[r²SCAN+rVV10] Cl3Sc in R-3, no spin: density = 2.46 g/cc, cohesion energy = 4.55 eV atom⁻¹; vs experiment: Cl3Sc (D0_5 type, R-3): density = 2.39 g/cm³; Cl3Sc (R-3): cohesive energy = 4.45 eV per atom (heats of formation)
[r²SCAN+rVV10] Na2Se3Zn2 in C2/c: B0 = 38 GPa
[RPBE] Sc2IrGa8 in P4/mmm, (113) surface: adsorption energy of intact N2 (RPBE) = -0.22 eV
[r²SCAN+rVV10] BaO7SrTa2 in Cmcm: ΔHf = -3.4 eV atom⁻¹
[r²SCAN+rVV10] CdIn4P4Se in R3m: ΔHf = -0.4 eV atom⁻¹
[r2SCAN meta-GGA] InMo3Se3 in P63/m, neutral Se vacancy: M_tot(with vacancy) − M_tot(pristine) = 0.00 μ_B
[r2SCAN meta-GGA] AlInN2 in Pmc2_1: vertical energy gap from the conduction band edge to the next band up = 2.59 eV, minimum splitting between the top two valence bands near the VBM = 0.15 eV, hole effective mass in the lightest direction = 0.44 mₑ, mh* along the heaviest direction = 5.03 mₑ, absolute VBM offset between spin channels = 0.00 eV, vertical energy spacing from the valence band edge to the next band below = 0.22 eV
[r²SCAN+rVV10] F5GaMn in C2/c: ΔHf = -2.9 eV atom⁻¹
[r2SCAN meta-GGA] (011)-oriented PdPt2Si surface in Pnma (remark: on (011), O next to Si, H to Pd and Pt): EFS(H2O dissociation, adjacent fragments, r²SCAN) = -1.00 eV
[r2SCAN meta-GGA] Nb5S4 in I4/m: total magnetic moment per atom = 0.0 μ_B/atom
[r2SCAN meta-GGA] 6H-BaO3Ru: ΔHf = -2.0 eV atom⁻¹
[HSE06 hybrid DFT] Zn2Si2AsP3 in C2: theoretical Eg = 1.9 eV
[HSE06 hybrid DFT] Mg4O5V in C2/m: theoretical Eg = 3.5 eV
[r2SCAN meta-GGA] (110)-oriented CrGa4 surface in Im-3m: H2O adsorption energy ΔE_ads in the molecular state from r2SCAN = -0.59 eV
[HSE06 hybrid DFT] AsBeNa in P6_3/mmc: theoretical Eg (direct) = 2.21 eV, theoretical band-gap energy (incl. SOC) = 1.90 eV
[r2SCAN meta-GGA] (10-11)-oriented AlB2-type CaSi2 surface: specific surface energy = 0.5 J/m2
[r²SCAN+D4] La4SSe7 in P1: ΔHf = -2.1 eV atom⁻¹
[r2SCAN meta-GGA] BaGaO7YZn3 in P6_3mc: V/N = 14 Å3/atom
[the study of a defect (r²SCAN, against HSE06's band edges)] GeSiSn2 in I-42d, Li interstitial (Li_i): ΔHf of the defect at EF = E_VBM + Eg/2 in its most favorable growth limit = 0.30 eV, midgap interstitial formation energy E_form relative to the elemental phase = -0.35 eV
[r2SCAN meta-GGA] ErO18Si2Ti4Y3 in P2_1: ΔHf = -3.5 eV atom⁻¹
[r2SCAN meta-GGA] (013)-oriented Pt2W surface in Immm: electron work function = 5.3 eV
[r2SCAN meta-GGA] TaV in Cmmm: V/N = 16 Å3/atom
[r2SCAN meta-GGA] FeLi24Nb7O32 in R3m: shear modulus G = 65 GPa, E = 161 GPa
[r²SCAN+U] Mo11O48VW12 in Cmmm: density = 8.04 g/cc, energy above the convex hull of competing phases = 0 meV atom⁻¹